Calculated properties

Mg2Hf4Zr (Cmmm) by r²SCAN → Bader volume averaged over Mg sites 16.4 Å^3, Bader volume averaged over Hf sites 26.7 Å^3, Bader volume averaged over Zr sites 22.0 Å^3
Cs2SSe2Sn2 (C2/m) by r2SCAN+rVV10 → Bader volume averaged over Cs sites 37.1 Å^3, Bader volume averaged over Sn sites 27.0 Å^3, Bader volume averaged over Se sites 39.6 Å^3, Bader volume averaged over S sites 32.6 Å^3
CuGaNiZr (F-43m) by r²SCAN → Bader volume averaged over Zr sites 13.2 Å^3, Bader volume averaged over Ni sites 14.9 Å^3, Bader volume averaged over Cu sites 13.9 Å^3, Bader volume averaged over Ga sites 15.2 Å^3
Y6CoIn2 (Fm-3m) by r²SCAN → Bader volume averaged over Y sites 21.4 Å^3, Bader volume averaged over Co sites 26.8 Å^3, Bader volume averaged over In sites 48.5 Å^3
C26H34I2N6Ni (P-1) by r2SCAN+rVV10 → Bader volume averaged over N sites 10.9 Å^3, Bader volume averaged over H sites 6.6 Å^3, Bader volume averaged over Ni sites 13.4 Å^3, Bader volume averaged over C sites 10.1 Å^3, Bader volume averaged over I sites 49.4 Å^3
Ce2GeAt2 (P-3m1) by r2SCAN+rVV10 → Bader volume averaged over Ce sites 23.6 Å^3, Bader volume averaged over Ge sites 37.2 Å^3, Bader volume averaged over At sites 52.1 Å^3
BaMgRhZn2 (P4/mmm) by r²SCAN → Bader volume averaged over Ba sites 29.3 Å^3, Bader volume averaged over Mg sites 11.0 Å^3, Bader volume averaged over Rh sites 34.1 Å^3, Bader volume averaged over Zn sites 22.9 Å^3
C4NTi8 (R-3m) by r²SCAN → Bader volume averaged over Ti sites 11.6 Å^3, Bader volume averaged over C sites 13.3 Å^3, Bader volume averaged over N sites 12.3 Å^3
Ga2Mg2SSe4 (P-3m1) by r2SCAN+rVV10 → Bader volume averaged over Mg sites 5.8 Å^3, Bader volume averaged over Ga sites 14.5 Å^3, Bader volume averaged over Se sites 32.7 Å^3, Bader volume averaged over S sites 31.0 Å^3
TeBr4 (C2/c) by r2SCAN+rVV10 → Bader volume averaged over Te sites 20.3 Å^3, Bader volume averaged over Br sites 36.6 Å^3
Li8O6Tc (R-3) by r²SCAN → Bader volume averaged over Li sites 2.8 Å^3, Bader volume averaged over Tc sites 10.8 Å^3, Bader volume averaged over O sites 15.4 Å^3
C10H16Cl4CoN6O2 (C2/c) by r2SCAN+rVV10 → Bader volume averaged over Co sites 12.2 Å^3, Bader volume averaged over C sites 8.0 Å^3, Bader volume averaged over O sites 17.5 Å^3, Bader volume averaged over N sites 13.3 Å^3, Bader volume averaged over H sites 4.6 Å^3, Bader volume averaged over Cl sites 31.3 Å^3
Ti2PdAu (P4/mmm) by r²SCAN → Bader volume averaged over Ti sites 10.9 Å^3, Bader volume averaged over Pd sites 20.5 Å^3, Bader volume averaged over Au sites 22.2 Å^3
Br2OPa (R3m) by r2SCAN+rVV10 → Bader volume averaged over Pa sites 18.0 Å^3, Bader volume averaged over O sites 11.0 Å^3, Bader volume averaged over Br sites 32.8 Å^3
Ba2LaO6W (C2/m) by r2SCAN+U → Bader volume averaged over Ba sites 23.7 Å^3, Bader volume averaged over La sites 17.7 Å^3, Bader volume averaged over W sites 9.6 Å^3, Bader volume averaged over O sites 14.3 Å^3
SrPdCuSb2 (P4/nmm) by r²SCAN → Bader volume averaged over Sr sites 19.6 Å^3, Bader volume averaged over Pd sites 22.9 Å^3, Bader volume averaged over Cu sites 16.9 Å^3, Bader volume averaged over Sb sites 27.8 Å^3
Ba9Nb10O30 (P-1) by r²SCAN → Bader volume averaged over Ba sites 21.1 Å^3, Bader volume averaged over Nb sites 9.8 Å^3, Bader volume averaged over O sites 12.9 Å^3
C8H14CuN4O6 (P21) by r2SCAN+rVV10 → Bader volume averaged over Cu sites 10.1 Å^3, Bader volume averaged over C sites 6.2 Å^3, Bader volume averaged over O sites 16.0 Å^3, Bader volume averaged over N sites 14.5 Å^3, Bader volume averaged over H sites 4.2 Å^3
Ag3BaMg (P6_3/mmc) by r²SCAN → Bader volume averaged over Ba sites 27.4 Å^3, Bader volume averaged over Mg sites 7.8 Å^3, Bader volume averaged over Ag sites 31.2 Å^3
ordered CaMg0.5Zn2.5 (Cmcm) by r²SCAN → Bader volume averaged over Ca sites 15.4 Å^3, Bader volume averaged over Mg sites 17.3 Å^3, Bader volume averaged over Zn sites 23.6 Å^3
Cu2IrZr (I4/mmm) by r²SCAN → Bader volume averaged over Zr sites 12.1 Å^3, Bader volume averaged over Ir sites 20.4 Å^3, Bader volume averaged over Cu sites 12.8 Å^3
Ge3Hf3Ni2 (Cmcm) by r²SCAN → Bader volume averaged over Hf sites 14.8 Å^3, Bader volume averaged over Ni sites 13.8 Å^3, Bader volume averaged over Ge sites 18.4 Å^3
Fe2IrSc6 (Immm) by r²SCAN → Bader volume averaged over Sc sites 14.2 Å^3, Bader volume averaged over Fe sites 25.3 Å^3, Bader volume averaged over Ir sites 38.2 Å^3
O6Ta2V (P-31m) by r2SCAN+U → Bader volume averaged over Ta sites 9.0 Å^3, Bader volume averaged over V sites 10.8 Å^3, Bader volume averaged over O sites 12.9 Å^3
Br4I2PdTl2 (C2/m) by r2SCAN+rVV10 → Bader volume averaged over Tl sites 31.4 Å^3, Bader volume averaged over Pd sites 14.9 Å^3, Bader volume averaged over I sites 38.5 Å^3, Bader volume averaged over Br sites 31.2 Å^3
Mo6Ta5V (Immm) by r²SCAN → Bader volume averaged over Ta sites 15.4 Å^3, Bader volume averaged over V sites 11.3 Å^3, Bader volume averaged over Mo sites 17.8 Å^3
B4Ca2CoRh4 (Fmmm) by r²SCAN → Bader volume averaged over Ca sites 12.3 Å^3, Bader volume averaged over Co sites 13.0 Å^3, Bader volume averaged over Rh sites 16.9 Å^3, Bader volume averaged over B sites 9.2 Å^3
ordered PbZr0.75Ti0.25O3 (Cm) by r²SCAN → Bader volume averaged over Pb sites 21.2 Å^3, Bader volume averaged over Zr sites 10.1 Å^3, Bader volume averaged over Ti sites 7.3 Å^3, Bader volume averaged over O sites 13.6 Å^3
AsSYb (Pnma) by r²SCAN → Bader volume averaged over Yb sites 15.0 Å^3, Bader volume averaged over As sites 23.9 Å^3, Bader volume averaged over S sites 25.9 Å^3
C24H28N4O14 (P1) by r2SCAN+rVV10 → Bader volume averaged over C sites 7.8 Å^3, Bader volume averaged over H sites 4.2 Å^3, Bader volume averaged over O sites 16.1 Å^3, Bader volume averaged over N sites 14.7 Å^3
CuHf4Mn (P4/mmm) by r²SCAN → Bader volume averaged over Hf sites 18.7 Å^3, Bader volume averaged over Mn sites 19.8 Å^3, Bader volume averaged over Cu sites 18.8 Å^3
Ac4O7Pd (C2/m) by r²SCAN → Bader volume averaged over Pd sites 18.0 Å^3, Bader volume averaged over Ac sites 21.4 Å^3, Bader volume averaged over O sites 14.4 Å^3